Calculated properties

bare a-Al<sub>2</sub>O<sub>3</sub> surface, Al atom (bonded to 2 C and Cl, and to O of the surface) of intact adsorbed AlMe2Cl, coverage 0.90 per nm² / r2SCAN on r2SCAN+rVV10 geometries (remark: one small patch, and a learned potential made the glass; at best metastable, as a reacted form is lower) / Bader charge of Al (ground state): 2.32 e / Bader charge of Al (with the core hole, counting its charge): 2.45 e / adsorbate's gain of Bader electrons with the core hole (which overstates the charge transfer): 0.15
Al(111) (clean surface), surface Al atom (bonded to 8 Al, and to Si of the adsorbate; level with the adsorbate-free surface's top heavy atom) beside the adsorbed product of the step SiMe3* → SiMe2* + Me* (earlier: SiMe3(NMe2) dissociates at its bond to NMe2), coverage 0.91 per nm² / r2SCAN on r2SCAN+rVV10 geometries (remark: the product may have lower forms) / Bader charge of Al (ground state): 0.45 e / Bader charge of Al (with the core hole, counting its charge): -1.15 e